Simulation summary

With r2SCAN + Boltzmann transport with a constant relaxation time, we obtain for Cu2Cd Laves phase (P63/mmc) (r2SCAN structure) (remark: this method missed its lab check on Hall coefficients for a constant mean free path) an ordinary weak-field Hall coefficient at 295 K (negative if electron-like) (field along a) of -2.16 ×10⁻¹⁰ m³/C, an ordinary weak-field Hall coefficient at 295 K (negative if electron-like) (field along c) of -1.67 ×10⁻¹⁰ m³/C and an ordinary weak-field Hall coefficient at 295 K (negative if electron-like) (averaged over directions) of -2.00 ×10⁻¹⁰ m³/C.
Calculations on Ca3Au (Pnma) (r2SCAN structure, axes c < a < b) with LAK + Boltzmann transport with a constant relaxation time (remark: the same calculation in r2SCAN missed its lab check on Hall coefficients for a constant mean free path; a component's sign depends on the scattering that is assumed) yield an ordinary weak-field Hall coefficient at 295 K (negative if electron-like) (field along a) of 3.35 ×10⁻¹⁰ m³/C, an ordinary weak-field Hall coefficient at 295 K (negative if electron-like) (field along b) of 5.56 ×10⁻¹⁰ m³/C, an ordinary weak-field Hall coefficient at 295 K (negative if electron-like) (field along c) of 3.52 ×10⁻¹⁰ m³/C and an ordinary weak-field Hall coefficient at 295 K (negative if electron-like) (averaged over directions) of 4.14 ×10⁻¹⁰ m³/C.
With PBEsol + Boltzmann transport with a constant mean free path, we obtain for LaPdIn2 (Cmcm) (r2SCAN structure, axes a < c < b) (remark: the same calculation in r2SCAN missed its lab check; a component's sign depends on the scattering that is assumed) an ordinary weak-field Hall coefficient at 295 K (negative if electron-like) (field along a) of 0.472 ×10⁻¹⁰ m³/C, an ordinary weak-field Hall coefficient at 295 K (negative if electron-like) (field along b) of 3.52 ×10⁻¹⁰ m³/C, an ordinary weak-field Hall coefficient at 295 K (negative if electron-like) (field along c) of -0.340 ×10⁻¹⁰ m³/C and an ordinary weak-field Hall coefficient at 295 K (negative if electron-like) (averaged over directions) of 1.22 ×10⁻¹⁰ m³/C.
Calculations on molybdenum antimonide (Mo<sub>3</sub>Sb<sub>7</sub>) (Im-3m) (at the r2SCAN equilibrium geometry) with LAK + Boltzmann transport with a constant relaxation time (remark: the same calculation in r2SCAN missed its lab check on Hall coefficients for a constant mean free path) yield an ordinary weak-field Hall coefficient at 295 K (negative if electron-like) of -0.070 ×10⁻¹⁰ m³/C.
Calculations on BaAlGeF (P4/nmm) (at the r2SCAN equilibrium geometry) with r2SCAN+SOC + Boltzmann transport with a constant relaxation time (remark: the same calculation in r2SCAN missed its lab check on Hall coefficients for a constant mean free path; the mean Hall coefficient's sign depends on the scattering that is assumed; may not be converged; so anisotropic that a polycrystal's value can lie far from the mean; numerically unsure, as it hardly conducts in one direction) yield an ordinary weak-field Hall coefficient at 295 K (negative if electron-like) (field along a) of -43.2 ×10⁻¹⁰ m³/C, an ordinary weak-field Hall coefficient at 295 K (negative if electron-like) (field along c) of -47.7 ×10⁻¹⁰ m³/C and an ordinary weak-field Hall coefficient at 295 K (negative if electron-like) (averaged over directions) of -44.7 ×10⁻¹⁰ m³/C.
With r2SCAN+SOC + Boltzmann transport with a constant mean free path, we obtain for Li<sub>2</sub>CdSn (Fm-3m) (at the r2SCAN equilibrium geometry) (remark: the same calculation in r2SCAN missed its lab check; the lattice has imaginary phonons at 295 K in one or more functionals; the mean Hall coefficient's sign depends on the scattering that is assumed) an ordinary weak-field Hall coefficient at 295 K (negative if electron-like) of -0.317 ×10⁻¹⁰ m³/C.
Calculations on W<sub>3</sub>CoB<sub>3</sub> (Cmcm) (structure optimized with r2SCAN, axes chosen so that c > b > a) with r2SCAN+SOC + Boltzmann transport with a constant mean free path (remark: the same calculation in r2SCAN missed its lab check; the mean Hall coefficient's sign depends on the scattering that is assumed) yield an ordinary weak-field Hall coefficient at 295 K (negative if electron-like) (field along a) of 6.12 ×10⁻¹⁰ m³/C, an ordinary weak-field Hall coefficient at 295 K (negative if electron-like) (field along b) of 3.07 ×10⁻¹⁰ m³/C, an ordinary weak-field Hall coefficient at 295 K (negative if electron-like) (field along c) of 1.92 ×10⁻¹⁰ m³/C and an ordinary weak-field Hall coefficient at 295 K (negative if electron-like) (averaged over directions) of 3.71 ×10⁻¹⁰ m³/C.
With LAK + Boltzmann transport with a constant mean free path, we obtain for hunchunite (Au<sub>2</sub>Pb) (at the r2SCAN equilibrium geometry) (remark: the same calculation in r2SCAN missed its lab check) an ordinary weak-field Hall coefficient at 295 K (negative if electron-like) of 4.43 ×10⁻¹⁰ m³/C.
With LAK + Boltzmann transport with a constant relaxation time, we obtain for BaZnSn (P6<sub>3</sub>/mmc) (at the r2SCAN equilibrium geometry) (remark: the same calculation in r2SCAN missed its lab check on Hall coefficients for a constant mean free path; the mean Hall coefficient's sign depends on the scattering that is assumed; so anisotropic that a polycrystal's value can lie far from the mean) an ordinary weak-field Hall coefficient at 295 K (negative if electron-like) (field along a) of 37.7 ×10⁻¹⁰ m³/C, an ordinary weak-field Hall coefficient at 295 K (negative if electron-like) (field along c) of 172 ×10⁻¹⁰ m³/C and an ordinary weak-field Hall coefficient at 295 K (negative if electron-like) (averaged over directions) of 82.6 ×10⁻¹⁰ m³/C.
Calculations on AlB2-type BaGa<sub>2</sub> (P6/mmm) (at the r2SCAN equilibrium geometry) with LAK + Boltzmann transport with a constant relaxation time (remark: the same calculation in r2SCAN missed its lab check on Hall coefficients for a constant mean free path; the mean Hall coefficient's sign depends on the scattering that is assumed; so anisotropic that a polycrystal's value can lie far from the mean) yield an ordinary weak-field Hall coefficient at 295 K (negative if electron-like) (field along a) of -11.4 ×10⁻¹⁰ m³/C, an ordinary weak-field Hall coefficient at 295 K (negative if electron-like) (field along c) of 37.4 ×10⁻¹⁰ m³/C and an ordinary weak-field Hall coefficient at 295 K (negative if electron-like) (averaged over directions) of 4.88 ×10⁻¹⁰ m³/C.
Calculations on CoIn<sub>3</sub> (P4<sub>2</sub>/mnm) (at the r2SCAN equilibrium geometry) with r2SCAN+SOC + Boltzmann transport with a constant mean free path (remark: the same calculation in r2SCAN missed its lab check; the mean Hall coefficient's sign depends on the scattering that is assumed) yield an ordinary weak-field Hall coefficient at 295 K (negative if electron-like) (field along a) of 6.54 ×10⁻¹⁰ m³/C, an ordinary weak-field Hall coefficient at 295 K (negative if electron-like) (field along c) of -10.8 ×10⁻¹⁰ m³/C and an ordinary weak-field Hall coefficient at 295 K (negative if electron-like) (averaged over directions) of 0.772 ×10⁻¹⁰ m³/C.
With r2SCAN + Boltzmann transport with a constant relaxation time, we obtain for PdAl<sub>2</sub> (Fm-3m) (at the r2SCAN equilibrium geometry) (remark: this method missed its lab check on Hall coefficients for a constant mean free path) an ordinary weak-field Hall coefficient at 295 K (negative if electron-like) of 0.741 ×10⁻¹⁰ m³/C.
Calculations on LaNi<sub>9</sub>Si<sub>2</sub> (I4<sub>1</sub>/amd) (at the r2SCAN equilibrium geometry) with HSE06 + Boltzmann transport with a constant mean free path (remark: the same calculation in r2SCAN missed its lab check; so anisotropic that a polycrystal's value can lie far from the mean) yield an ordinary weak-field Hall coefficient at 295 K (negative if electron-like) (field along a) of 1.12 ×10⁻¹⁰ m³/C, an ordinary weak-field Hall coefficient at 295 K (negative if electron-like) (field along c) of 3.34 ×10⁻¹⁰ m³/C and an ordinary weak-field Hall coefficient at 295 K (negative if electron-like) (averaged over directions) of 1.86 ×10⁻¹⁰ m³/C.
With LAK + Boltzmann transport with a constant relaxation time, we obtain for HgTl (Pm-3m) (at the r2SCAN equilibrium geometry) (remark: the same calculation in r2SCAN missed its lab check on Hall coefficients for a constant mean free path) an ordinary weak-field Hall coefficient at 295 K (negative if electron-like) of -2.37 ×10⁻¹⁰ m³/C.
With r2SCAN+SOC + Boltzmann transport with a constant relaxation time, we obtain for rhodium monotelluride (RhTe) (P6<sub>3</sub>/mmc) (at the r2SCAN equilibrium geometry) (remark: the same calculation in r2SCAN missed its lab check on Hall coefficients for a constant mean free path; the mean Hall coefficient's sign depends on the scattering that is assumed) an ordinary weak-field Hall coefficient at 295 K (negative if electron-like) (field along a) of 1.00 ×10⁻¹⁰ m³/C, an ordinary weak-field Hall coefficient at 295 K (negative if electron-like) (field along c) of -1.42 ×10⁻¹⁰ m³/C and an ordinary weak-field Hall coefficient at 295 K (negative if electron-like) (averaged over directions) of 0.194 ×10⁻¹⁰ m³/C.
With r2SCAN + Boltzmann transport with a constant relaxation time, we obtain for Li<sub>3</sub>Pd (Fm-3m) (at the r2SCAN equilibrium geometry) (remark: this method missed its lab check on Hall coefficients for a constant mean free path) an ordinary weak-field Hall coefficient at 295 K (negative if electron-like) of 0.473 ×10⁻¹⁰ m³/C.
Calculations on niobium trisulfide-HP (geometry optimized at the r²SCAN level, axis convention b < a < c) with HSE06 + Boltzmann transport with a constant relaxation time (remark: the same calculation in r2SCAN missed its lab check on Hall coefficients for a constant mean free path; without dispersion, so weakly bound layers or chains may lie too far apart; a component's sign depends on the scattering that is assumed; so anisotropic that a polycrystal's value can lie far from the mean; numerically unsure, as it hardly conducts in one direction) yield an ordinary weak-field Hall coefficient at 295 K (negative if electron-like) (averaged over directions) of -44.0 ×10⁻¹⁰ m³/C.
With r2SCAN + Boltzmann transport with electron-phonon scattering, we obtain for D019 WIr<sub>3</sub> (remark: this method missed its lab check on Hall coefficients for a constant mean free path) an ordinary weak-field Hall coefficient at 295 K (negative if electron-like) (field along a) of 3.31 ×10⁻¹⁰ m³/C, an ordinary weak-field Hall coefficient at 295 K (negative if electron-like) (field along c) of 6.88 ×10⁻¹⁰ m³/C, an ordinary weak-field Hall coefficient at 295 K (negative if electron-like) (averaged over directions) of 4.50 ×10⁻¹⁰ m³/C and a phonon-limited Hall mobility at 295 K (from the means over directions) of 25 cm²/(V s).
With PBEsol + Boltzmann transport with a constant relaxation time, we obtain for gamma-ZrNiH<sub>3</sub> (at the r2SCAN equilibrium geometry, lattice constants ordered a < c < b) (remark: the same calculation in r2SCAN missed its lab check on Hall coefficients for a constant mean free path; a component's sign depends on the scattering that is assumed) an ordinary weak-field Hall coefficient at 295 K (negative if electron-like) (field along a) of 0.049 ×10⁻¹⁰ m³/C, an ordinary weak-field Hall coefficient at 295 K (negative if electron-like) (field along b) of -0.199 ×10⁻¹⁰ m³/C, an ordinary weak-field Hall coefficient at 295 K (negative if electron-like) (field along c) of 2.04 ×10⁻¹⁰ m³/C and an ordinary weak-field Hall coefficient at 295 K (negative if electron-like) (averaged over directions) of 0.629 ×10⁻¹⁰ m³/C.
With r2SCAN+SOC + Boltzmann transport with a constant relaxation time, we obtain for Mo<sub>5</sub>Ge<sub>3</sub>C (P6<sub>3</sub>/mcm) (at the r2SCAN equilibrium geometry) (remark: the same calculation in r2SCAN missed its lab check on Hall coefficients for a constant mean free path; so anisotropic that a polycrystal's value can lie far from the mean) an ordinary weak-field Hall coefficient at 295 K (negative if electron-like) (field along a) of 0.409 ×10⁻¹⁰ m³/C, an ordinary weak-field Hall coefficient at 295 K (negative if electron-like) (field along c) of -4.98 ×10⁻¹⁰ m³/C and an ordinary weak-field Hall coefficient at 295 K (negative if electron-like) (averaged over directions) of -1.39 ×10⁻¹⁰ m³/C.
Calculations on ThCr2Si2-type SrPd<sub>2</sub>Sb<sub>2</sub> (I4/mmm) (at the r2SCAN equilibrium geometry) with r2SCAN + Boltzmann transport with a constant relaxation time (remark: this method missed its lab check on Hall coefficients for a constant mean free path) yield an ordinary weak-field Hall coefficient at 295 K (negative if electron-like) (field along a) of 1.80 ×10⁻¹⁰ m³/C, an ordinary weak-field Hall coefficient at 295 K (negative if electron-like) (field along c) of -0.834 ×10⁻¹⁰ m³/C and an ordinary weak-field Hall coefficient at 295 K (negative if electron-like) (averaged over directions) of 0.923 ×10⁻¹⁰ m³/C.
Calculations on LaRh (Cmcm) (at the r2SCAN equilibrium geometry, lattice constants ordered a < c < b) with HSE06 + Boltzmann transport with a constant mean free path (remark: the same calculation in r2SCAN missed its lab check) yield an ordinary weak-field Hall coefficient at 295 K (negative if electron-like) (field along a) of -6.26 ×10⁻¹⁰ m³/C, an ordinary weak-field Hall coefficient at 295 K (negative if electron-like) (field along b) of 12.9 ×10⁻¹⁰ m³/C, an ordinary weak-field Hall coefficient at 295 K (negative if electron-like) (field along c) of -23.0 ×10⁻¹⁰ m³/C and an ordinary weak-field Hall coefficient at 295 K (negative if electron-like) (averaged over directions) of -5.45 ×10⁻¹⁰ m³/C.
With r2SCAN+SOC + Boltzmann transport with a constant mean free path, we obtain for Hf5Rh2In4 (Pbam) (r2SCAN structure, axes c < a < b) (remark: the same calculation in r2SCAN missed its lab check; the mean Hall coefficient's sign depends on the scattering that is assumed; may not be converged; so anisotropic that a polycrystal's value can lie far from the mean) an ordinary weak-field Hall coefficient at 295 K (negative if electron-like) (field along a) of -5.89 ×10⁻¹⁰ m³/C, an ordinary weak-field Hall coefficient at 295 K (negative if electron-like) (field along b) of -4.96 ×10⁻¹⁰ m³/C, an ordinary weak-field Hall coefficient at 295 K (negative if electron-like) (field along c) of -3.28 ×10⁻¹⁰ m³/C and an ordinary weak-field Hall coefficient at 295 K (negative if electron-like) (averaged over directions) of -4.71 ×10⁻¹⁰ m³/C.
Calculations on YPtGe (Pnma) (geometry optimized at the r²SCAN level, axis convention b < a < c) with HSE06 + Boltzmann transport with a constant mean free path (remark: the same calculation in r2SCAN missed its lab check; a component's sign depends on the scattering that is assumed; so anisotropic that a polycrystal's value can lie far from the mean) yield an ordinary weak-field Hall coefficient at 295 K (negative if electron-like) (field along a) of 3.77 ×10⁻¹⁰ m³/C, an ordinary weak-field Hall coefficient at 295 K (negative if electron-like) (field along b) of 0.703 ×10⁻¹⁰ m³/C, an ordinary weak-field Hall coefficient at 295 K (negative if electron-like) (field along c) of 2.83 ×10⁻¹⁰ m³/C and an ordinary weak-field Hall coefficient at 295 K (negative if electron-like) (averaged over directions) of 2.44 ×10⁻¹⁰ m³/C.
Calculations on distorted 1T-niobium ditelluride (r2SCAN-optimized geometry with lattice parameters b < c < a) with r2SCAN+SOC + Boltzmann transport with a constant relaxation time (remark: the same calculation in r2SCAN missed its lab check on Hall coefficients for a constant mean free path; without dispersion, so weakly bound layers or chains may lie too far apart; so anisotropic that a polycrystal's value can lie far from the mean) yield an ordinary weak-field Hall coefficient at 295 K (negative if electron-like) (averaged over directions) of 10.4 ×10⁻¹⁰ m³/C.
Calculations on Y<sub>4</sub>Co<sub>3</sub>Ga<sub>16</sub> (P4/mmm) (at the r2SCAN equilibrium geometry) with r2SCAN+SOC + Boltzmann transport with a constant relaxation time (remark: the same calculation in r2SCAN missed its lab check on Hall coefficients for a constant mean free path; so anisotropic that a polycrystal's value can lie far from the mean) yield an ordinary weak-field Hall coefficient at 295 K (negative if electron-like) (field along a) of -14.2 ×10⁻¹⁰ m³/C, an ordinary weak-field Hall coefficient at 295 K (negative if electron-like) (field along c) of 2.68 ×10⁻¹⁰ m³/C and an ordinary weak-field Hall coefficient at 295 K (negative if electron-like) (averaged over directions) of -8.58 ×10⁻¹⁰ m³/C.
Calculations on CaRh2B2 (Fddd) (r2SCAN structure, axes a < b < c) with PBEsol + Boltzmann transport with a constant mean free path (remark: the same calculation in r2SCAN missed its lab check) yield an ordinary weak-field Hall coefficient at 295 K (negative if electron-like) (field along a) of 20.2 ×10⁻¹⁰ m³/C, an ordinary weak-field Hall coefficient at 295 K (negative if electron-like) (field along b) of 4.88 ×10⁻¹⁰ m³/C, an ordinary weak-field Hall coefficient at 295 K (negative if electron-like) (field along c) of -4.38 ×10⁻¹⁰ m³/C and an ordinary weak-field Hall coefficient at 295 K (negative if electron-like) (averaged over directions) of 6.91 ×10⁻¹⁰ m³/C.
With PBEsol + Boltzmann transport with a constant mean free path, we obtain for B2 YAu (Pm-3m) (r2SCAN structure) (remark: the same calculation in r2SCAN missed its lab check) an ordinary weak-field Hall coefficient at 295 K (negative if electron-like) of 0.859 ×10⁻¹⁰ m³/C.
With r2SCAN+SOC + Boltzmann transport with a constant relaxation time, we obtain for ScRu3C (Pm-3m) (r2SCAN structure) (remark: the same calculation in r2SCAN missed its lab check on Hall coefficients for a constant mean free path) an ordinary weak-field Hall coefficient at 295 K (negative if electron-like) of 2.11 ×10⁻¹⁰ m³/C.
Calculations on pentamagnesium digallide (Mg<sub>5</sub>Ga<sub>2</sub>) (Ibam) (r2SCAN cell and atomic positions, with b > a > c) with r2SCAN+SOC + Boltzmann transport with a constant relaxation time (remark: the same calculation in r2SCAN missed its lab check on Hall coefficients for a constant mean free path; the mean Hall coefficient's sign depends on the scattering that is assumed) yield an ordinary weak-field Hall coefficient at 295 K (negative if electron-like) (field along a) of -1.16 ×10⁻¹⁰ m³/C, an ordinary weak-field Hall coefficient at 295 K (negative if electron-like) (field along b) of -2.31 ×10⁻¹⁰ m³/C, an ordinary weak-field Hall coefficient at 295 K (negative if electron-like) (field along c) of 0.823 ×10⁻¹⁰ m³/C and an ordinary weak-field Hall coefficient at 295 K (negative if electron-like) (averaged over directions) of -0.884 ×10⁻¹⁰ m³/C.
With r2SCAN+SOC + Boltzmann transport with a constant mean free path, we obtain for Pt<sub>2</sub>Al<sub>3</sub> (P-3m1) (at the r2SCAN equilibrium geometry) (remark: the same calculation in r2SCAN missed its lab check) an ordinary weak-field Hall coefficient at 295 K (negative if electron-like) (field along a) of 4.14 ×10⁻¹⁰ m³/C, an ordinary weak-field Hall coefficient at 295 K (negative if electron-like) (field along c) of 4.98 ×10⁻¹⁰ m³/C and an ordinary weak-field Hall coefficient at 295 K (negative if electron-like) (averaged over directions) of 4.42 ×10⁻¹⁰ m³/C.
Calculations on KAu3Sn3 (Pmmn) (r2SCAN structure, axes a < b < c) with PBEsol + Boltzmann transport with a constant relaxation time (remark: the same calculation in r2SCAN missed its lab check on Hall coefficients for a constant mean free path) yield an ordinary weak-field Hall coefficient at 295 K (negative if electron-like) (field along a) of 2.37 ×10⁻¹⁰ m³/C, an ordinary weak-field Hall coefficient at 295 K (negative if electron-like) (field along b) of -1.81 ×10⁻¹⁰ m³/C, an ordinary weak-field Hall coefficient at 295 K (negative if electron-like) (field along c) of -2.63 ×10⁻¹⁰ m³/C and an ordinary weak-field Hall coefficient at 295 K (negative if electron-like) (averaged over directions) of -0.693 ×10⁻¹⁰ m³/C.